Calculated properties

Calculations on SmMn2Si2 (I4/mmm, No. 139) (at a (001) biaxial strain of -3%, indices referred to the ordered structure's axes) with PBEsol (remark: doubtful) yield a density of states within about 0.4 eV of the Fermi level of 1.722 states/eV per atom and a spin polarisation near the Fermi level of 67.59 %.
In experiments on W (Im-3m), the mean surface energy is 3 J/m². Calculations on the (1 1 1) surface plane of bcc W (slab thickness = 14.6 Å) with EAM (force field) yield a surface energy of 3.0 J/m².
With LDA, we obtain for RhPd2 (P-3m1, No. 164) a density of states within about 0.2 eV of the Fermi level of 2.017 states/eV per atom and a mean Fermi velocity of 2.832 10⁵ m/s.
With PBE, we obtain for the (1 0 0) surface plane of Al5P3Sb2 (I-4m2, No. 119) (slab thickness = 4.1 Å) an electron affinity of 3.9 eV.
With PBEsol, we obtain for CuAl7 (P2/m) a density of states within about 0.4 eV of the Fermi level of 0.389 states/eV per atom.
Calculations on the (1 0 1) surface plane of Hf2N2O (I4/mmm, No. 139) (slab thickness = 7.4 Å) with HSE06@PBE yield a theoretical smallest direct gap of 4.240 eV.
With PBE, we obtain for a neutral In antisite on the Ga site (In_Ga) in InGaAlSb3 (Imm2, No. 44) (30 atoms per supercell, pure elements as reference) (remark: doubtful: it includes the strain energy of another functional's geometry) a formation energy of 0.3 eV.
Calculations on Cd3ZnS4 (P1) with LDA yield a lattice constant a of 3.974 Å, a lattice constant b of 6.921 Å and a lattice constant c of 6.928 Å.
With PBE+D3(BJ), we obtain for Al2TeSe (R3m, No. 160) (remark: doubtful) an electron effective mass of 0.39 electron masses.
Calculations on a neutral Si monovacancy (V_Si) in beta-cristobalite SiO2 (I-42d, No. 122) (+1% biaxial (001) strain, 24-atom supercell, O-rich conditions) with PBE yield a formation energy of 7.6 eV.
Calculations on the (1 0 0) surface plane of Pb2SSe (Pmmn, No. 59) (slab thickness = 8.6 Å) with PBE yield a surface energy of 0.2 J/m².
Calculations on the (0 1 0) surface plane of YSc2In2N5 (Immm, No. 71) (slab thickness = 9.3 Å) with PBEsol yield a surface energy of 1.0 J/m².